First-principles data

Formula & Space group & Theory & Remark & Result \\
\hline
Ba2Mn2PO3F7 & P21/c & r²SCAN+U & - & n(Ba 5p) per atom summed over filled states 6.0; VBM-referenced center of mass of the occupied Ba 5p partial DOS -11.17 eV; n(Mn 3d) per atom summed over filled states 5.2; VBM-referenced center of mass of the occupied Mn 3d partial DOS -1.92 eV; n(P 3p) per atom summed over filled states 1.1; VBM-referenced center of mass of the occupied P 3p partial DOS -6.55 eV \\
La4 Pt3 Te1 & P6₃/mmc, hexagonal & DFT-r2SCAN & - & volume-normalized absorption cross section of a small nanosphere in water (400–700 nm) 18 μm²/μm³; volume-normalized absorption cross section of a small nanosphere in water (700–1350 nm) 5.4 μm²/μm³ \\
Cr1 Mn1 Ti1 W1 & F-43m, cubic & DFT-r2SCAN & - & average QTAIM charge of Ti 1.26 e; average QTAIM charge of W -0.62 e; average QTAIM charge of Cr -0.08 e; average QTAIM charge of Mn -0.56 e \\
Bi4 Pd15 Pt1 & P4/mmm, tetragonal & DFT-r2SCAN & - & interband contribution to ε2 at 3 eV 12; interband contribution to ε2 at 5 eV 6.5 \\
Fr2 Pd3 S6 U1 & Fmmm, orthorhombic & r²SCAN+rVV10 & - & volumetric mass density 6.17 g/cm³; heat of formation with spin-orbit effects included -1.129 eV atom⁻¹ \\
CoC4N2H4Cl2 & Cmmm & DFT-HSE06 & - & theoretical energy gap 2.92 eV \\
H2 O5 Si2 & C2, monoclinic & r²SCAN+rVV10 & - & n(H 1s) per atom summed over filled states 0.3; VBM-referenced center of mass of the occupied H 1s partial DOS -6.12 eV; n(Si 3p) per atom summed over filled states 0.9; VBM-referenced center of mass of the occupied Si 3p partial DOS -4.45 eV; n(O 2p) per atom summed over filled states 5.2; VBM-referenced center of mass of the occupied O 2p partial DOS -2.65 eV \\
Co2 Ga3 Zr1 & P6/mmm, hexagonal & DFT-r2SCAN & metallic, and in good metals electrons carry most of the heat & B/G 1.66; P-wave velocity VP 5.78 km/s; sound velocity vT (shear mode) 3.34 km/s; Debye sound velocity vD 3.71 km/s; θD 455 K; κph,min 1.2 W/m-K \\
Ge1 Sc1 Ti1 & P4/nmm, tetragonal & DFT-r2SCAN & - & logarithmic volume derivative of the magnetic moment 1.12; bulk modulus 103 GPa \\
Cr2 Ir1 Te6 & C2/m, monoclinic & r²SCAN+rVV10 & - & average QTAIM charge of Cr 0.91 e; average QTAIM charge of Ir -0.37 e; average QTAIM charge of Te -0.24 e \\
Ru2 Sb2 Ta1 V1 & Pm, monoclinic & DFT-r2SCAN & - & electron density-of-states effective mass 0.58 m_0; NC (300 K) 1.1e+19 cm^-3; energy of the next conduction band above the lowest one 0.07 eV; effective hole mass 0.77 m_0; valence-band density-of-states effective mass 1.3 m_0; Nv at 300 K 3.9e+19 cm^-3 \\
LiTl2GaI4 & P2/m & r²SCAN+rVV10 & - & average QTAIM atomic volume of Li 4.6 Å3; average QTAIM atomic volume of Tl 33.2 Å3; average QTAIM atomic volume of Ga 23.6 Å3; average QTAIM atomic volume of I 48.5 Å3 \\
P1 Sn1 & P4/mmm, tetragonal & DFT-r2SCAN & - & ⟨ε2^inter⟩ (800–2500 nm) 12 \\
RbCmTe₄ & P4/nbm, tetragonal & r²SCAN+rVV10 shifted to the HSE06 gap & - & n(E ⊥ c) at 589 nm 4.33; refractive index for 589 nm light polarised parallel to the c-axis 2.53 \\
ordered Cs₀.₅K₁.₅O & Pn-3m, cubic & r²SCAN+rVV10 shifted to the HSE06 gap & - & static index of refraction (electronic only) 1.80; high-frequency dielectric constant ε∞ 3.25; 589 nm refractive index 1.88; direct optical absorption onset E_onset at 1 μm⁻¹ 3.66 eV; theoretical absorption onset energy minus bandgap 0.93 eV; direct optical absorption onset E_onset at 10 μm⁻¹ 3.88 eV \\
In3 Mg1 Pt2 Sr2 & Cm, monoclinic & DFT-r2SCAN & - & CIELAB lightness 75; colour parameter a* 2; b* value -3; CIELAB chroma 3 \\